First-principles data

Calculations on dolomite-type MgCd(CO₃)₂ (temperature: 300) with r²SCAN yield a phonon thermal conductivity κ_ph in the direction where it is highest, from the Boltzmann equation with r2SCAN at 300 K of 6.76 W m⁻¹ K⁻¹, a directionally averaged lattice thermal conductivity κ_l at 300 K for a monoisotopic composition (Peierls–Boltzmann equation, r2SCAN) of 6.44 W m⁻¹ K⁻¹, a four-phonon (4ph) share of scattering among the phonons responsible for heat transport at 300 K from the Peierls–Boltzmann equation in r2SCAN of 9 % and a κ-weighted median phonon MFP (r2SCAN, BTE, 300 K) of 24.8 nm.
With r2SCAN+rVV10, we obtain for K₃Be₂F₇ (C2/c, No. 15) (spin-paired calculation) a ρ_calc of 2.56 g/cc and a cohesive energy of the solid of 4.75 eV atom⁻¹.
With r²SCAN, we obtain for half-Heusler TiCoAs (F-43m) a calculated dE_g/d ln V of -1.73 eV, a dE_g/dP of 9.8 meV per GPa and a calculated derivative of the smallest direct bandgap with respect to ln V of -2.71 eV.
With r2SCAN+rVV10, we obtain for Sc₂HfSe₄ (P2₁/m, No. 11) (wavelength: 633, thickness: 200) an a* value of 2, a CIE 1976 colour parameter b* of -11, a CIELAB chroma of 11, an integrated solar absorptance A_sol of an optically flat surface of 63 %, a daylight transmittance at a film thickness of 200 nm of 3 % and a width of the photon-energy range with indefinite permittivity of 0.00 eV.